## BaSnNCl (space group R3m, No. 160)
PBEsol results
volume: 24 A^3/atom

## MoMn5Ir2 (space group Amm2, No. 38), +1.6% (010) biaxial strain
PBEsol results
volume: 12 A^3/atom